{"compound": "hafnium zirconium nickel germanide HfZr₂Ni₄Ge₄", "space_group": "Immm, no. 71", "system": "uniaxial strain ∥ [100]: -1%", "method": "DFT-HSE06", "volume [Å³/atom]": 14.8}
{"compound": "manganese ruthenium silicide MnRuSi₂", "space_group": "P2₁, no. 4", "method": "DFT-PBEsol", "density [g/cm³]": 7.300, "mean distance to the nearest neighbour [Å]": 2.321, "lattice constant a [Å]": 4.580, "lattice constant b [Å]": 4.598, "lattice constant c [Å]": 4.584, "β of the conventional cell [°]": 90.13}
{"compound": "Cd₅HgSSe₅", "space_group": "R3, no. 146", "method": "Stillinger-Weber (force field)", "volume [Å³/atom]": 27.3}
{"compound": "magnesium aluminum selenide MgAl₂Se₄", "space_group": "Aem2, no. 39", "method": "DFT (LDA)", "electron effective mass [m_e]": 0.22}
{"compound": "hafnium zirconium chromium nitride Hf₃Zr₂CrN₆", "space_group": "P2/m, no. 10", "system": "+2% strain along [100], no Poisson relaxation", "method": "DFT-PBEsol", "density of states within about 0.4 eV of the Fermi level [states/eV per atom]": 0.348, "spin polarisation near the Fermi level [%]": -5.43, "largest spin moment on one atom [μB]": 2.086, "energy relative to the unstrained cell [meV/atom]": -22.58, "uniaxial stress, positive in tension [GPa]": 7.624}
{"compound": "cesium aluminum sulfide CsAlS₂", "space_group": "Immm, no. 71", "system": "at a pressure of 8 GPa", "method": "DFT-r2SCAN", "volume [Å³/atom]": 24.0}
{"compound": "CsRbK2Sr4Bi4", "space_group": "I4mm", "method": "DD-PBE0", "calculated band gap [eV]": 1.18}
{"compound": "intermetallic Co₂AgCu₃", "space_group": "P4/mmm, no. 123", "system": "keeping the Pt₂AgCu₃ lattice", "method": "PET-OMat-S (machine-learned potential)", "elastic constant C11 [GPa]": 91.45, "elastic constant C12 [GPa]": 43.58, "elastic constant C13 [GPa]": 77.87, "elastic constant C33 [GPa]": 71.00, "elastic constant C44 [GPa]": 46.78}